{"formula": "4H-SiC", "sg": "P63mc", "case": "+0.5% biaxial strain in the (0001) plane", "xc": "revPBE", "theoretical lowest direct band-gap energy E_dir [eV]": 3.353, "experiment": "unstrained SiC (cubic, F-43m): smallest direct gap 6.0 eV (300 K)"}
{"formula": "Co₂Ni₃Cu₂", "sg": "Cm, monoclinic", "case": "-0.8% [001] uniaxial strain", "xc": "DFT-PBEsol", "volume per atom [Å³/atom]": 10.6}
{"formula": "CrTiCN", "sg": "Cm, monoclinic", "case": "+1.2% (001) biaxial strain", "xc": "MACE-MPA-0 (machine-learned potential)", "total energy per atom referenced to zero strain [meV/atom]": 3.017, "average in-plane stress (σ_xx + σ_yy)/2 (tensile > 0) [GPa]": 4.578}
{"formula": "Cs₂HgSe", "sg": "Pm3̄m, cubic", "xc": "DFT-PBE", "formation enthalpy [eV atom⁻¹]": -0.72}